crystal, case, method, remark, solution energy (taking up NH3 and giving off H2O) [eV per N]
a free-standing (-111) film of 6 cation layers cut from monoclinic (P21/c) HfO2, "bare, doped with 2 N for O and 1 O vacancy per 44 Å² cell, dopants in the middle layers", one-shot HSE06 on r2SCAN+rVV10 orbitals and geometries, not checked against measurements, 3.050